First-principles data

wurtzite AlN, substitutional Fe impurity at the Al site (Fe_Al), charge -1, spin 2, about Cs symmetry, nucleus: Al with 4 N at 1.86 to 1.90 Å, 3.05 Å from the atom with the most spin | HSE (remark: the isotropic part lacks core polarization) | isotropic ²⁷Al HFCC 3.08 MHz | axial part b of the aluminum-27 hyperfine interaction (A∥ = A_iso + 2b) 0.70 MHz
α-Al2O3 (space group R-3c), Nb on Al's site, charge 0, spin 1, about C3 symmetry, nucleus: Al with 6 O at 1.84 to 1.98 Å, 3.57 Å from the atom with the most spin, mean of 3 alike | HSE (remark: the isotropic part lacks core polarization) | isotropic ²⁷Al HFCC 7.93 MHz | axial part b of the aluminum-27 hyperfine interaction (A∥ = A_iso + 2b) 0.69 MHz
HfZrO4 (space group Pc, no. 7), substitutional Ta impurity at the Hf site adjacent to a substitutional Al impurity at the Hf site (Ta_Hf–Al_Hf), polar orthorhombic phase, Hf and Zr in alternate (001) planes, charge +1, spin 1/2, about C1 symmetry, nucleus: Al with 6 O at 1.91 to 1.98 Å, part of the defect, 1.95 Å from the atom with the most spin | r2SCAN on HSE06 geometries (remark: the isotropic part lacks core polarization) | isotropic ²⁷Al HFCC -25.2 MHz | axial part b of the aluminum-27 hyperfine interaction (A∥ = A_iso + 2b) 0.73 MHz
wurtzite GaN (space group P63mc, no. 186), substitutional Mn impurity at the Ga site adjacent to a substitutional Al impurity at the Ga site (Mn_Ga–Al_Ga), charge +1, spin 3/2, about C1 symmetry, nucleus: Al with 4 N at 1.88 to 1.90 Å, part of the defect, 3.21 Å from the atom with the most spin | PBEsol on HSE06 geometries (remark: the isotropic part lacks core polarization) | isotropic ²⁷Al HFCC 7.73 MHz | axial part b of the aluminum-27 hyperfine interaction (A∥ = A_iso + 2b) 0.81 MHz
α-quartz SiO2 (space group P3221), Al on Si's site next to S on O's site, charge +2, spin 1/2, about C1 symmetry, nucleus: Al with 4 O at 1.66 to 1.92 Å and 1 Si at 2.62 Å, part of the defect, 3.57 Å from the atom with the most spin | r2SCAN on HSE06 geometries (remark: the isotropic part lacks core polarization) | isotropic ²⁷Al HFCC -1.54 MHz | axial part b of the aluminum-27 hyperfine interaction (A∥ = A_iso + 2b) 0.50 MHz